Calculated properties

zinc-blende GeSi in F-43m, C<sub>Ge</sub> defect, ordered cell, neutral defect density 1e20 cm⁻³ by HSE06 (partly with r²SCAN force constants) + T-matrix and Boltzmann transport (remark: the same calculation in r2SCAN missed its lab check; the real, disordered material conducts heat much less well) -> mean phonon-defect scattering rate (0.5 THz) 0.0078 ns⁻¹, mean phonon-defect scattering rate (1 THz) 0.13 ns⁻¹, mean phonon-defect scattering rate (1.5 THz) 0.70 ns⁻¹, mean phonon-defect scattering rate (2 THz) 2.8 ns⁻¹, mean phonon-defect scattering rate (3 THz) 31 ns⁻¹, mean phonon-defect scattering rate (4 THz) 98 ns⁻¹
4H-carborundum, Na<sub>i</sub> defect, 4H polytype, +1 charge state, defect concentration 1×10²⁰ cm⁻³, free-carrier scattering neglected by PBEsol (partly with r²SCAN force constants) + T-matrix and Boltzmann transport (remark: the same calculation in r2SCAN missed its lab check on dopants that give free carriers; the defect's scattering is probably a little low; from a small supercell, whose images affect the defect strongly) -> mean phonon-defect scattering rate (2 THz) 0.12 ns⁻¹, mean phonon-defect scattering rate (3 THz) 0.63 ns⁻¹, mean phonon-defect scattering rate (4 THz) 2.1 ns⁻¹, mean phonon-defect scattering rate (6 THz) 13 ns⁻¹, mean phonon-defect scattering rate (8 THz) 69 ns⁻¹, mean phonon-defect scattering rate (12 THz) 140 ns⁻¹
ZnInGaO4 in R3m, Sb on Zn's site, ordered model, charge +1, no free-carrier scattering, 1e20 defects/cm³ by r²SCAN + T-matrix and Boltzmann transport (remark: this method missed its lab check on dopants that give free carriers; the defect's scattering is probably a little low; the real, disordered material conducts heat much less well) -> mean phonon-defect scattering rate (0.5 THz) 0.68 ns⁻¹, mean phonon-defect scattering rate (1 THz) 29 ns⁻¹, mean phonon-defect scattering rate (1.5 THz) 310 ns⁻¹, mean phonon-defect scattering rate (2 THz) 130 ns⁻¹, mean phonon-defect scattering rate (3 THz) 62 ns⁻¹, mean phonon-defect scattering rate (4 THz) 69 ns⁻¹
beta-gallia in C2/m, S<sub>O</sub> defect, 3-fold O site (2 Ga_oct neighbors), q = 0, n<sub>def</sub> = 1e20 cm⁻³ by r²SCAN + T-matrix and Boltzmann transport (remark: this method missed its lab check) -> mean phonon-defect scattering rate (1.5 THz) 0.39 ns⁻¹, mean phonon-defect scattering rate (2 THz) 1.8 ns⁻¹, mean phonon-defect scattering rate (3 THz) 11 ns⁻¹, mean phonon-defect scattering rate (4 THz) 50 ns⁻¹, mean phonon-defect scattering rate (6 THz) 51 ns⁻¹